First-principles data

1. AgGaCr$_{4}$Se$_{8}$ (silver gallium chromium selenide) (F$\bar{4}$3m, No. 216), at 600 K: r2SCAN phonon frequency at which cumulative κ$_{lat}$ reaches 50% of the total 33 cm⁻¹, phonon frequency at which cumulative κ$_{lat}$ reaches 90% of the total 109 cm⁻¹
2. diamond-cubic Ge, at 300 K: r2SCAN phonon frequency at which cumulative κ$_{lat}$ reaches 50% of the total 55 cm⁻¹, phonon frequency at which cumulative κ$_{lat}$ reaches 90% of the total 139 cm⁻¹
3. pyrite-type CdS$_{2}$, at 300 K: r2SCAN phonon frequency at which cumulative κ$_{lat}$ reaches 50% of the total 38 cm⁻¹, phonon frequency at which cumulative κ$_{lat}$ reaches 90% of the total 109 cm⁻¹
4. Mg$_{14}$CoVO$_{16}$ (magnesium cobalt vanadium oxide) (Pmmm, No. 47), at 300 K: r2SCAN+U phonon frequency at which cumulative κ$_{lat}$ reaches 50% of the total 93 cm⁻¹, phonon frequency at which cumulative κ$_{lat}$ reaches 90% of the total 314 cm⁻¹